DFT results

At the r²SCAN + SOC level, (C$_{4}$H$_{6}$O$_{2}$N$_{2}$)(C$_{2}$H$_{2}$O$_{4}$)·2H$_{2}$O (space group #2) shows a valence-band spin-splitting energy of 0.00 meV, a spin-splitting coefficient α$_{VB}$ of 0.00 eV Å, a SOC-induced conduction-band spin splitting of 0.00 meV and a k-linear conduction-band spin-splitting coefficient of 0.00 eV Å.
According to DFT (r2SCAN), VIr4Ga3 (space group I4/mmm) has an occupation n_4p per Ga atom of 2.3 and a centroid of the occupied Ga 4p PDOS (E$_{F}$ = 0) of -5.09 eV.
According to DFT (r2SCAN), Bi$_{4}$Au$_{3}$O$_{12}$ (space group #204) has an occupation n_2p per O atom of 4.9 and a centroid of the occupied O 2p PDOS (E$_{F}$ = 0) of -3.47 eV.
According to hybrid DFT (HSE06), Ba3CoPu2O9 (space group P-3m1) (remark: HSE06's gap comes out well under the semilocal one, so its electrons may have settled in another state) has a largest absolute integrated magnetization in any Pu atomic sphere of 2.89 μ_B and a largest absolute integrated magnetization in any Co atomic sphere of 2.61 μ_B.
At the DFT (r2SCAN) level, La$_{5}$Si$_{3}$C (space group #193) shows a centroid of the occupied C 2p PDOS (E$_{F}$ = 0) of -1.29 eV.
According to r²SCAN shifted to the HSE06 gap, Gd$_{2}$PuO$_{6}$ (space group #164) has a computed offset of the absorption onset above the band gap of 0.70 eV, a direct absorption onset at α = 10 μm⁻¹ of 2.41 eV, a linear absorption coefficient (direct transitions, 589 nm) of 0.29 per μm and a photovoltaic efficiency limit of a 0.5 μm film from direct optical transitions of 13.0 %.
At the DFT (r2SCAN) level, Ce2PaO6 (space group Immm) shows an average atomic basin volume of cerium from Bader analysis of 15.7 Å3, an average atomic basin volume of protactinium from Bader analysis of 15.1 Å3 and an average atomic basin volume of oxygen from Bader analysis of 12.7 Å3.
According to DFT (r2SCAN), Pd6Ag5Bi (space group Immm) has a free-carrier plasma energy without interband screening of 4.83 eV, an unscreened plasma energy (minimum over polarisation directions) of 4.27 eV, a plasmonic quality factor −ε$_{1}$/ε$_{2}$ at 633 nm of 0.48, a solar absorptance of an opaque sample of 35 %, a light transmittance τ$_{v}$ of a 10 nm layer of 29 % and a width of the hyperbolic region of 0.00 eV.